First-principles data

## ZnCdGe2N4 (space group Pc)
SevenNet-0 (machine-learned potential) results
speed of sound (shear waves, polycrystal): 3.341 km/s
Debye temperature from elastic constants: 476.6 K